DFT results

- hexagonal graphite (carbon): r²SCAN+rVV10 ΔV/V relative to rev-vdW-DF2, relaxed cells -0.8 %
- bare RuAl(110), F atom (in C4F3; bonded to C; F-C 1.34 Å) of reacted hexafluorobutadiene (split into 3 × F (on Al and Ru) and C4F3 (on Al and Ru)), coverage 1.00 per nm²: RPBE ΔSCF on r²SCAN+rVV10 geometries (remark: its lab check passed, but had no case like this; other products may be lower) fluorine 1s electron binding energy below the Fermi level after calibration against a single experimental peak 686.21 eV
- oxygen vacancy complexed with NH in the vicinity of the SiO₂/InGaZnO₄ interface (both amorphous, model 2), d_int = 0.5 Å (in a-InGaZnO₄, from interface #2): DFT-HSE06 (remark: one site in one model; the passivant doesn't stay bonded at the defect; not checked against measurements) binding energy (positive if bound) relative to a free NH radical, charge +1 before and after 4.91 eV
- 4H-carborundum (P6₃mc, No. 186), silver at the silicon position, polytype 4H, site Si(h), charge state 0, 3 unpaired e⁻, avg. over directions: HSE06 (partly with r²SCAN force constants) + T-matrix and Boltzmann transport (remark: the same calculation in r2SCAN missed its lab check; leaves out scattering by the defect's spin or reorientation; rough, as it's largely extrapolated to long waves; from a small supercell, whose images affect the defect strongly) lattice part of the thermal conductivity at 300 K with 1 × 10²¹ defects per cm³ 53.3 W/(m·K)
- SiBrI* → SiBr* + I* on the Si-terminated NbSi₂(101̄2) surface: harmonic transition-state theory on RPBE//rev-vdW-DF2 (remark: the saddle has no imaginary mode on a rigid slab; the surface itself rearranges) log₁₀ of the forward rate constant kf (s⁻¹) at 200 °C 11.4, log₁₀ of the forward rate constant kf (s⁻¹) at 300 °C 11.6, log₁₀ of the forward rate constant kf (s⁻¹) at 400 °C 11.7, log10 of the reverse rate coefficient in s⁻¹ per surface site at 300 °C, for unit coverages of the reacting species 3.5
- gaseous ZrMe2⁻, anion of: dimethylzirconium: ωB97M-V//ωB97X-D3(BJ) multiplicity of the most stable spin state 2
- RhCl(PF3)2 adsorbed on Rh(211): detailed balance with unit sticking on optB88-vdW//rev-vdW-DF2 (remark: the same calculation in rev-vdW-DF2 missed its lab check on binding energies; a bond is so stretched that an adsorbate may be little more than its pieces; some starts fell apart, so it may be short-lived) log10(kd/s⁻¹) for desorption at 200 °C -26.7, log10(kd/s⁻¹) for desorption at 300 °C -19.0, log10(kd/s⁻¹) for desorption at 400 °C -13.6
- pristine Cu₂O(111), ordered monolayer of the carboxylic acid C13H10O2 (R-COOH → RCOO* + H*, R = biphenyl-4-yl, H* on a surface anion), packing density 3.23 molecules/nm², 1 per supercell: BEEF-vdW on rev-vdW-DF2 geometries (remark: not checked against measurements; a non-stoichiometric surface may be more stable; protons moved, so the layer isn't quite the equation's product; includes a rearrangement of the surface) average reaction energy per adsorbate (uncoated surface and gas as reference, negative = favourable) -1.78 eV
- gaseous PBr3⁻, doublet, anion of: phosphorus tribromide: ωB97X-D3(BJ) shortest central atom–ligand distance d(P–Br) 2.229 angstrom, longest P(center)–Br(ligand) distance 2.501 angstrom, θ_min(Br–P–Br) 93 degrees, largest bromine–phosphorus–bromine bond angle 160 degrees
- a stack of WS2, MoS2 and WS2 (bottom to top) in AbA BcB AbA stacking, sites lettered from the bottom, anions in capitals, strained to a common lattice: HSE06 on r²SCAN+rVV10 geometries (remark: not checked against measurements) share of the CBM partial charge density in layer 2 from the bottom 100 %, share of the CBM partial charge density in layer 3 from the bottom 0.00 %
- 2H-WS₂ (space group P63/mmc) doped with 2.3×10²¹ cm⁻³ bromine occupying 6.25% of the sulfur sites, bulk layered structure, periodically repeated neutral impurities, r2SCAN+rVV10 lattice of the pure host, spin-orbit coupling not included: HSE06 on r²SCAN+rVV10 geometries (remark: not checked against measurements) energy of the conduction valley at 0.25 of the way from K to H relative to the band edge (undoped host) 0.125 eV, change on doping in the energy of the conduction valley at 0.25 of the way from K to H relative to the band edge 0.342 eV
- amorphous InGaZnO4, O atom (bonded to 1 In and 2 Ga at 1.83 to 2.16 Å), defect-free, quenched sample 5: LAK on r²SCAN geometries (remark: such values missed their lab check; a learned potential made the glass) nuclear quadrupole coupling constant C_Q of ¹⁷O 5.43 MHz